## Ba$_4$CdZnP$_4$ (P2$_1$, no. 4)
r2SCAN+rVV10 results
magnetic moment: 0.0 μB/atom

## CuPd$_2$VS$_4$ (P-42m, no. 111)
r²SCAN results
magnetic moment: 0.0 μB/atom

## Mo$_3$S$_7$I$_4$ (R3, no. 146)
r²SCAN results
magnetic moment: 0.0 μB/atom

## NaBaNbO4 (P-3m1)
GGA-PBE results
magnetic moment: 0.0 μB/atom

## antifluorite sodium monosulfide
r2SCANh results
magnetic moment: 0.0 μB/atom

## aluminium orthophosphate (P-1, no. 2)
r2SCAN+rVV10 results
magnetic moment: 0.0 μB/atom

## CaBePCl (P-3m1, no. 164)
r2SCAN+rVV10 results
magnetic moment: 0.0 μB/atom

## Mn$_2$RhO$_6$ (C2/m, no. 12)
DFT-LDA results
magnetic moment: 0.0 μB/atom